NbCo2Cu in P4/mmm, on the lattice of NbRh2Cu by LDA (VWN) -> electronic density of states near the Fermi level (within about 0.2 eV) 0.277 states/eV per atom, mean magnitude of the group velocity on the Fermi surface 3.402 10⁵ m/s, max. atomic spin moment ms 0.000 μB
10H-silicon carbide in P3m1, #156, under 16 GPa by r2SCAN+D4 -> calculated bandgap 2.4 eV [experimental value: SiC (α, P63mc) at ambient pressure: band gap = 3.02 eV (indirect)]
In3Ga2Al2P7 in R3m by PBEsol (remark: without LO-TO splitting) -> highest-frequency Γ mode without LO–TO splitting 454 cm^-1
Ca₄As₂HI in R3̄m, #166 by PBEsol+D3 -> mh* (harmonic average over directions) 0.471 m0, shear modulus (VRH average) 18.60 GPa, Hill-averaged Young's modulus 47.41 GPa, C11 69.88 GPa, C12 28.68 GPa
MgAg₂SnS₄ in I4̄2m, #121 by HSEsol -> calculated bandgap 1.5 eV
WTiRh₆ in P6̄m2, #187 by PBEsol (remark: without LO-TO splitting) -> highest-frequency Γ mode without LO–TO splitting 262 cm^-1
MgCd2S3 in P3m1, +3.6% biaxial strain in the (0001) plane by PBEsol -> mh* (harmonic average over directions) 0.423 m0, total energy per atom referenced to zero strain 18.45 meV atom⁻¹, mean in-plane normal stress in the tension-positive convention 3.473 GPa
GaAl₅N₅As in R3, #146 by PBEsol -> mh* (harmonic average over directions) 0.703 m0, shear modulus (VRH average) 86.73 GPa, Hill-averaged Young's modulus 220.1 GPa, C11 291.7 GPa, C12 114.0 GPa
Ca₃Sr₃As₄P₂ in P6̄2m, #189 by LDA (remark: doubtful: it includes the strain energy of another functional's geometry) -> formation energy per atom -1.2 eV atom⁻¹
ordered Ta₁.₅Nb₀.₅WRu in Pmm2, #25 by PET-OMat-S (machine-learned potential) -> bulk modulus B0 241 GPa
Ti₃AlCN in P3̄m1, #164 by PBEsol (remark: without LO-TO splitting) -> highest-frequency Γ mode without LO–TO splitting 683 cm^-1
TaMoCN in Pmn21, on the lattice of TaNbCN by rev-vdW-DF2 -> electronic density of states near the Fermi level (within about 0.2 eV) 0.454 states/eV per atom